compound & space group & system & method & lowest zone-centre optic mode frequency (negative when imaginary) [cm⁻¹] \\
\hline
Cd₃S₂Te & P3m1 & (0001) in-plane biaxial strain of -1% & DFT (LDA) & 28.98 \\